Calculated properties

Formula; Symmetry; System; Method; Remark; Result
orthorhombic HfV3CN2; Imm2; -; DFT-PBEsol; -; ΘD (elastic) 629.5 K
L10 IrMn; P4/mmm; under +5.4% shear between [110] and [001]; PET-OMat-S (machine-learned potential); -; "maximum zone-centre vibrational frequency of the computational cell 261.9 1/cm; elastic strain energy 20.99 meV per atom; shear stress τ 9.395 GPa"
tetragonal CaAu5Zn; I-4m2; -; HSE12s+SOC; -; calculated band gap 0.00 eV
orthorhombic GaAl3N3As; Amm2; at the lattice parameters of GaAl3N3P; rSCAN; -; electronic DOS in a window of about ±0.2 eV centered on the Fermi energy 0.066 states/eV per atom
tetragonal EuAgSn3; I4mm; -; PBEsol+U; -; net spin moment 1.41 μB per atom
trigonal BaSr2As2; P-3m1; -; DFT-HSE06; doubtful: two programs disagree under PBEsol; calculated band gap 2.09 eV
Al5As2Sb3; I-4m2; +2% biaxial strain in the (001) plane; DFT-r2SCAN; -; ε⊥ (normal to the (001) plane) -1.942 %
monoclinic K4SiCN4; C2/m; -; r2SCAN+D4; doubtful; harmonic mean of the directional hole effective masses 3.840 mₑ
trigonal GaAl5N6; P31m; -; DFT-r2SCAN; -; "harmonic mean of the directional hole effective masses 0.708 mₑ; Voigt–Reuss–Hill shear modulus 130.1 GPa; Young's modulus (Voigt–Reuss–Hill average) 323.5 GPa; stiffness matrix element C11 401.9 GPa; stiffness matrix element C12 137.8 GPa"
tetragonal Zr4NiSn; I422; -; HSEsol; -; calculated band gap 0.00 eV
tetragonal ScPtPdZn; I-4m2; -; DFT-PBEsol; -; "stiffness matrix element C13 141.9 GPa; stiffness matrix element C33 213.4 GPa; stiffness matrix element C44 80.25 GPa; Poisson's ratio (Voigt–Reuss–Hill average) 0.338; polycrystalline P-wave velocity 4.616 km s⁻¹; transverse elastic wave velocity in the polycrystal 2.282 km s⁻¹"
Sb4GaNAs4; I-4; -; r2SCAN+rVV10; doubtful: it includes the strain energy of another functional's geometry; formation energy from the elements 0.21 eV/atom
trigonal Sc2H2IBr3; P3m1; -; PET-MAD-S 1.6+D3(BJ) (machine-learned potential); -; volume 20.2 Å³ per atom
monoclinic LuWO4; P2/c; 15 GPa; DFT-r2SCAN; -; volume 10.9 Å³ per atom
trigonal Be3Cd3S5Se; P3m1; -; PET-OMAD-S (machine-learned potential); -; "Voigt–Reuss–Hill shear modulus 26.40 GPa; Young's modulus (Voigt–Reuss–Hill average) 70.07 GPa; stiffness matrix element C11 93.87 GPa; stiffness matrix element C12 45.64 GPa; stiffness matrix element C13 45.11 GPa; stiffness matrix element C33 165.2 GPa"
BaCa; Pmmn; on the lattice of BaSr; HSE12s; -; calculated band gap 0.00 eV
rhombohedral Nb2AuC; R-3m; biaxial ε∥ = +1.5%, (10-10) plane; r2SCAN+D3(BJ)-ATM+SOC; -; volume 15.1 Å³ per atom
rhombohedral BaCu2Al; R-3m; uniaxial [0001] strain of +1.5%; DFT-r2SCAN; -; volume 23.2 Å³ per atom
tetragonal CaZnGa2Al; I-4m2; +3% biaxial strain in (001), no Poisson relaxation; PET-OMAD-S (machine-learned potential); without LO-TO splitting; top zone-centre optical mode 245 1/cm
rhombohedral FrRuF6; R-3; -; HSE12; -; net spin moment 0.38 μB per atom
tetragonal sodium tetraiodoindate; I-4; -; LMBJ; doubtful; harmonic mean of the directional hole effective masses 2.012 mₑ
Sc4La3BiO12; P1; +2% biaxial strain in the (001) plane, other dimensions held; CAM-B3LYP; -; calculated min. direct gap 7.718 eV
tetragonal MgNi2Ga; P4/mmm; -; DFT-r2SCAN; -; "stiffness matrix element C13 123.4 GPa; stiffness matrix element C33 150.8 GPa; stiffness matrix element C44 95.51 GPa; Poisson's ratio (Voigt–Reuss–Hill average) 0.318; polycrystalline P-wave velocity 5.488 km s⁻¹; transverse elastic wave velocity in the polycrystal 2.837 km s⁻¹"
InGaAl2Sb4; P-4m2; -; DFT-PBEsol; doubtful; conduction-band effective mass 0.04 mₑ